First-principles data

Task: estimate the HSE06 hybrid DFT result for Mg on Si's site in diamond cubic Si in Fd-3m (net spin 3 μB at charge +1 and 2 μB at charge 0) (remark: the spin is unsure; such barriers missed their lab check, and real ones can be far lower).
Answer: Marcus capture barrier (electron capture at charge +1) 1.15 eV and Marcus capture barrier (hole capture at charge 0) 0.01 eV

Task: estimate the HSE06 hybrid DFT result for Be_{Ga} in wurtzite GaN in No. 186 (spin-polarized, total moment 1 μB at charge state 0 and 0 μB at charge state -1) (remark: this level is far from its measurements; from an extrapolated curve; such barriers missed their lab check, and real ones can be far lower).
Answer: Marcus capture barrier (electron capture at charge 0) 0.74 eV, classical capture barrier from the configuration-coordinate curves (hole capture at charge -1) 0.09 eV and Marcus capture barrier (hole capture at charge -1) 0.09 eV

Task: estimate the HSE06 hybrid DFT result for Ir_{Hf} in monoclinic HfO2 (spin magnetic moments of 0 and 1 μB in charge states -5 and -6, respectively, metastable in charge state -5) (remark: the same atoms are lower as another defect; an unsure charge correction; from an extrapolated curve; such barriers missed their lab check, and real ones can be far lower).
Answer: Marcus capture barrier (electron capture at charge -5) 0.31 eV

Q: What does HSE06 hybrid DFT give for interstitial Si in alpha-quartz SiO2 in P3221 (net spin 0 μB at charge +2 and 1 μB at charge +1, in a metastable form at charge +1) (remark: one vibration describes it poorly; such barriers missed their lab check, and real ones can be far lower)?
A: The Marcus capture barrier (electron capture at charge +2) is 0.29 eV.